GeSb4Se7 (P-3m1, no. 164) by HSE06+D3 => calculated E_g^dir 0.11 eV, ρ 6.23 g/cc, E_hull (compound itself excluded from the hull) 25 meV per atom
orthorhombic GdMnO3 by r2SCAN meta-GGA => K_0 164 GPa; vs lab value: bulk modulus 190 GPa (orthorhombic, 298 K, Birch-Murnaghan fit, K0' free, high-pressure synchrotron XRD)
ordered AlSb0.125As0.875 (F-43m, no. 216) by r²SCAN+rVV10 => modulus of rigidity (G) 43 GPa, Young modulus 107 GPa
NaPt3Ga2 (P6/mmm) by r2SCAN meta-GGA => ΔE_f -0.64 eV per atom
KCuO (I4/mmm) by HSE06 hybrid DFT => HSE06 birefringence at 193 nm 0.149, HSE06 refractive index at 193 nm 1.39
DyFe5B2 (Immm), (100) surface by r2SCAN meta-GGA => surface energy per unit area 2.36 J m-2
SbTeSe4 (P2/m, no. 10) by r²SCAN+rVV10 => plasma frequency ω_p along a 2.76 eV, ħω_p,b 2.60 eV, c-axis plasma energy ħω_p 2.59 eV, largest principal plasma frequency 2.79 eV
GeAs2S6(0001) surface (R3, no. 146) by r²SCAN+rVV10 => surface energy per unit area 0.15 J m-2
FeCrWO6 (P4_2nm, no. 102) by r²SCAN+U => V/N 10.6 Å^3/atom
ordered SiTe0.5Se0.5 (Pm, no. 6) by GGA-PBEsol => ΔE_f 0.10 eV per atom
CoGe2 (Fm-3m), (110) surface, no spin by r2SCAN meta-GGA => E_vac − E_F 4.78 eV
ordered Sc2Te2.5S0.5 (C2/m, no. 12), temperature: 300 by HSE06 hybrid DFT => four-phonon scattering fraction for heat-carrying phonons at 300 K (BTE, HSE06) 9.8 %, Λ at κ_cum/κ_L = 0.5 (HSE06 phonon BTE, 300 K) 17.1 nm
ordered YMg0.5Zn1.5(10-10) surface (P-3m1, no. 164) by r2SCAN meta-GGA => surface energy per unit area 1.21 J m-2
BaCoTeO6 (P312, no. 149) by r²SCAN+U+rVV10 => K_0 108 GPa
LaMg2Ga4(013) surface (Immm, no. 71) by r2SCAN meta-GGA => surface energy per unit area 0.81 J m-2
ZrW2O8 (C2/c, no. 15) by r²SCAN, averaged at 300 K, over all directions => ⟨m_h*⟩ 3.56 m₀